Calculated properties

Q: What does HSE06 give for a complex of gallium on the aluminum site and calcium on the aluminum site (Ga(Al)–Ca(Al)) in alpha-alumina (charge 0, spin 1/2, about C1 symmetry, nucleus: Ga with 5 O at 1.84 to 2.10 Å, part of the defect, 2.3 Å from the atom with the most spin) (remark: the isotropic part lacks core polarization)?
A: The smallest-magnitude principal value of the ⁶⁹Ga hyperfine tensor is -67.6 MHz, the ⁶⁹Ga A-tensor eigenvalue of intermediate magnitude is -70.7 MHz and the ⁶⁹Ga principal hyperfine coupling constant (largest in magnitude) is -76.1 MHz.

Q: What does HSE06 give for Be on Ga's site next to a vacancy of Ga in beta-Ga2O3 in C2/m (charge -1, spin 1/2, on the Ga site with 4 O at a mean 1.84 Å and the Ga site with 6 O at a mean 2.00 Å, about C1 symmetry, nucleus: Ga with 4 O at 1.80 to 1.97 Å, 2.78 Å from the atom with the most spin) (remark: this charge is never the stable one; the ground state is unsure; the isotropic part lacks core polarization)?
A: The smallest-magnitude principal value of the ⁶⁹Ga hyperfine tensor is -39.2 MHz, the ⁶⁹Ga A-tensor eigenvalue of intermediate magnitude is -42.9 MHz and the ⁶⁹Ga principal hyperfine coupling constant (largest in magnitude) is -46.1 MHz.

Task: estimate the HSE06 result for a complex of a gallium-site vacancy and sulfur on the nitrogen site (V(Ga)–S(N)) in hexagonal gallium nitride (charge -1, spin 1/2, about C1 symmetry, nucleus: Ga with 4 N at 1.94 to 1.95 Å, 4.73 Å from the atom with the most spin) (remark: the isotropic part lacks core polarization).
Answer: smallest-magnitude principal value of the ⁶⁹Ga hyperfine tensor 3.59 MHz, ⁶⁹Ga A-tensor eigenvalue of intermediate magnitude 3.73 MHz and ⁶⁹Ga principal hyperfine coupling constant (largest in magnitude) 9.61 MHz